[DD-PBE0 on HSE06 geometries] sapphire (aluminium oxide), pair made of zinc at the aluminum position and the hydrogen interstitial, charge +2, spin 1, about C1 symmetry, nucleus: H with 1 O at 0.99 Å, part of the defect, 2.93 Å from the atom with the most spin: isotropic component of the ¹H hyperfine tensor = -0.28 MHz, axial component b of the ¹H hyperfine tensor (with A∥ = a + 2b) = 2.38 MHz, site spin magnetisation (Voronoi-cell integration) = 0.001 electrons
[DD-PBE0 on HSE06 geometries] zircon-type hafnium orthosilicate, pair made of fluorine at the oxygen position and the hydrogen interstitial, charge -1, spin 1/2, about C1 symmetry, nucleus: H with 1 Si at 1.47 Å, part of the defect, 2.63 Å from the atom with the most spin (remark: this charge is never the stable one): isotropic component of the ¹H hyperfine tensor = -15.3 MHz, axial component b of the ¹H hyperfine tensor (with A∥ = a + 2b) = 8.11 MHz, site spin magnetisation (Voronoi-cell integration) = 0.077 electrons